DFT results

ZrV4Mo (space group F-43m)
functional: HISS
density of states within about 0.4 eV of the Fermi energy: 0.880 states/eV per atom